MS2 predicts that theta-Al2O3(100) (slab thickness = 17.4 Å) has an ionization energy of 7.00 eV.
r²SCAN predicts that wurtzite GaAs(11-20) (slab thickness = 6.0 Å) has an ionization energy of 5.57 eV. When GaAs (F-43m) is measured, the ionisation energy is 5.5 eV (photoemission threshold).